V_O defect in the interface region of a-SiO₂ on a-InGaZnO₄, interface model 2, 1.8 Å into the amorphous SiO2 from interface 1, total charge 0, reaction: among the atoms of Si-Si + H2S, a step that breaks In-O, In-O, In-O, Zn-O, O-H and Si-S and forms In-O, In-O, In-O, In-S, Zn-S, Zn-O and Si-H
functional: r2SCAN
remark: one path at one site in one model; may include a change elsewhere in the stack; only one step of a longer route, starting from an intermediate; not checked against measurements
EFS − E(site⁰) − E(H₂S, gas): -3.32 eV